PET-OMat-S (machine-learned potential) run on BaCr2As2 in I4/mmm (remark: not the ground state) finished: V/N = 22 A^3/atom